Calculated properties

Task: estimate the rev-vdW-DF2 result for a single Rh_Ir defect on a site 4.6 Å under the stepped (211) surface of Ir.
Answer: height of the rhodium atom over the uppermost atoms of the pristine surface -4.59 angstrom, Rh offset from the lattice site 0.00 angstrom, d_min(Rh–Ir) 2.71 angstrom, QTAIM charge of Rh 0.10 e and maximum host-atom displacement 0.01 angstrom